Simulation summary

Hf2TiO6 in I4/mmm, at 4 GPa by GLLB-SC (remark: doubtful) => hole mass (harmonic mean over directions) 0.713 m_e
α-quartz SiO2, -1.2% (0001) biaxial strain by PW91 (remark: doubtful) => hole mass (harmonic mean over directions) 3.323 m_e
trigonal Ga2AlPAs2 in P3m1, -1.5% (11-20) biaxial strain by DFT (LDA) => hole mass (harmonic mean over directions) 0.154 m_e, energy relative to the unstrained cell 5.172 meV/atom, mean in-plane stress, positive in tension -2.603 GPa
orthorhombic Cs2SnAs2 in Ibam by SCAN => hole mass (harmonic mean over directions) 1.008 m_e
Sn3Ge5S4Se4, 2D sheet, strained +2% along both in-plane axes by DFT (LDA) => hole mass (harmonic mean over directions) 0.264 m_e
YScGaN3 in Imm2, at 10 GPa by GLLB-SC => hole mass (harmonic mean over directions) 0.591 m_e
tetragonal MgCu2SnS4 in I-4, uniaxial [001] strain of +1.5%, laterally clamped by GLLB-SC => hole mass (harmonic mean over directions) 0.439 m_e
trigonal AlScO3 in P3m1 by DFT-PBE (remark: doubtful) => hole mass (harmonic mean over directions) 3.193 m_e
tetragonal BaPbZr2O6 in I4mm by PBE+U (remark: doubtful) => hole mass (harmonic mean over directions) 1.095 m_e
SnGe2SiO8 in Cmm2, +2% biaxial strain in the (001) plane by vdW-DF-cx => hole mass (harmonic mean over directions) 1.490 m_e
tetragonal RuIn3 in P42/mnm, +1.5% axial strain in the [001] direction by DFT-PBEsol (remark: doubtful: the gap is so narrow that the bands may be inverted) => hole mass (harmonic mean over directions) 0.318 m_e
monoclinic CdZnW2O8 in P2, -1.5% axial strain in the [010] direction by DFT (LDA) (remark: doubtful) => hole mass (harmonic mean over directions) 1.036 m_e